Simulation summary

We ran r²SCAN on the cubic lead titanate (310) surface (terminated by half a layer of O over PbTiO, from the bulk band edges) and found that its electron affinity (EA) is 3.52 eV. When the Y2CuFeO6 (11-3) surface (P21/c, No. 14) (terminated by O over 3 O, from the bulk band edges) is calculated with HSE06, the electron affinity (EA) is 4.89 eV. We ran HSE06 on the InGa3N4 (010) surface (Cm, No. 8) (terminated by InGa3N4 over InGa3N4, from the bulk band edges) and found that its electron affinity (EA) is 3.79 eV. We ran HSE06 on the Cu2GaAlS4 (101) surface (I-4, No. 82) (terminated by Cu over S, Cu, S and Al, from the bulk band edges) and found that its electron affinity (EA) is 3.43 eV. We ran r²SCAN on the CaRuO4 (111) surface (Pbcn, No. 60) (terminated by half a layer of O over O, half a layer of O and 2 O, from the bulk band edges) and found that its electron affinity (EA) is 5.41 eV. When the Cu2ZnSiTe3S (010) surface (Cm, No. 8) (terminated by Te over Cu, from the bulk band edges) is calculated with r²SCAN, the electron affinity (EA) is 4.43 eV. When the DySI (001) surface (Pmmn, No. 59) (terminated by I over Dy, from the bulk band edges) is calculated with HSE06 (remark: 4f levels left out), the electron affinity (EA) is 3.66 eV. We ran HSE06 on a (001) slab of TlPbI3 (thallium lead iodide) (Cmcm, No. 63) (terminated by half a layer of TlI over I, from the bulk band edges) and found that its electron affinity (EA) is 3.53 eV. We ran HSE06 on the (010) surface of C2H10AlB5N2O10 (Pc) (ending in H (out of OH) over O (out of OH) and H, from the bulk band edges) and found that its electron affinity (EA) is 1.17 eV. We ran r²SCAN+rVV10 on the C28H28Cu2I2N6S2 (001) surface (P-1, No. 2) (terminated by H (out of HS) over C, H, half a layer of H, C (out of CH2) and NI, from the bulk band edges) and found that its electron affinity (EA) is 3.45 eV. We ran HSE06 on the MnSb2F12 (010) surface (P-1, No. 2) (terminated by half a layer of F over Sb, half a layer of F and Mn, from the bulk band edges) and found that its electron affinity (EA) is 5.80 eV. When the (01-12) surface of Cu6Zn3As4S12 (R3) (ending in AsS over AsS and Cu, from the bulk band edges) is calculated with HSE06, the electron affinity (EA) is 4.11 eV. When the (110) surface of Sr3ZnCoO6 (C2/c) (ending in O over SrZn, O, Sr and O, from the bulk band edges) is calculated with r²SCAN+U, the electron affinity (EA) is 2.84 eV. We ran r²SCAN+rVV10 on the Pt2SnSe6 (20-1) surface (C2/m, No. 12) (terminated by Se over 2 Se, from the bulk band edges) and found that its electron affinity (EA) is 4.78 eV. When the (001) surface of C12H12CdI2N6 (P-1) (ending in H over CN, from the bulk band edges) is calculated with r²SCAN+rVV10, the electron affinity (EA) is 3.78 eV. Experimentally, GaAs (cubic, F-43m) has an electron affinity of 4.07 eV. We ran HSE06 on the wurtzite gallium arsenide (11-20) surface (P63mc, No. 186) (terminated by GaAs over GaAs, from the bulk band edges) and found that its electron affinity (EA) is 3.79 eV.